layered hexagonal (held flat) ZnO, clamped to the wurtzite phase's (0001) plane at -2% biaxial strain by HSE06 on r2SCAN+rVV10 geometries (remark: not checked against measurements) -> valence-band edge referenced to that of the wurtzite film, with anion-site alignment 0.33 eV, conduction band minimum relative to that of the wurtzite film, aligned at the anions 0.64 eV